Simulation summary

- w-aluminum nitride, Zr on the Al site, charge +1: HSE06 (partly with r²SCAN force constants) + T-matrix (remark: not checked against measurements; the defect's scattering is probably a little low; a charged defect's resonance can depend on the cell's size) lowest resonance frequency of phonon scattering from scattering phase shifts, sharp and broad resonances alike 4.0 THz
- 4H-silicon carbide, F in an interstitial position, 4H polytype, charge +1: r²SCAN + T-matrix (remark: not checked against measurements; the defect's scattering is probably a little low; a charged defect's resonance can depend on the cell's size; rough, as an atom is too loosely held to be harmonic) lowest resonance frequency of phonon scattering from scattering phase shifts, sharp and broad resonances alike 2.0 THz
- indium gallium zinc oxide (R3m), Ca on the In site, ordered model, charge -1: HSE06 (partly with r²SCAN force constants) + T-matrix (remark: not checked against measurements; the defect's scattering is probably a little low; a charged defect's resonance can depend on the cell's size; the real, disordered material conducts heat much less well) lowest resonance frequency of phonon scattering from scattering phase shifts, sharp and broad resonances alike 3.2 THz
- monoclinic gallium(III) oxide, Nb on the Ga site, octahedral Ga site, charge +1, 1 unpaired electron: HSE06 (partly with r²SCAN force constants) + T-matrix (remark: not checked against measurements; the defect's scattering is probably a little low; a charged defect's resonance can depend on the cell's size; leaves out scattering by the defect's spin or reorientation) lowest resonance frequency of phonon scattering from scattering phase shifts, sharp and broad resonances alike 3.2 THz